DFT results

When W2InGaO8 [Imm2, orthorhombic] (at 3 GPa) is calculated with DFT-PBEsol, the frequency of the lowest Γ-point optical mode (negative values denote imaginary frequencies) is 83.82 cm⁻¹.
When Mg6SO3Se2 [P1, triclinic] is calculated with DFT-r2SCAN, the frequency of the lowest Γ-point optical mode (negative values denote imaginary frequencies) is 73.35 cm⁻¹, the ⟨ε∞⟩ is 3.966 and the zero-frequency electronic refractive index (directional average) is 1.992.
When SiTe [Cmc21, orthorhombic] is calculated with PET-OMAD-S+D3(BJ) (machine-learned potential) (remark: doubtful: it relaxed to a cell whose proportions differ from the given one's by over 8%), the frequency of the lowest Γ-point optical mode (negative values denote imaginary frequencies) is 64.23 cm⁻¹.
We ran DFT-r2SCAN on LuCu2GaS4 [I-4] and found that its frequency of the lowest Γ-point optical mode (negative values denote imaginary frequencies) is 61.31 cm⁻¹.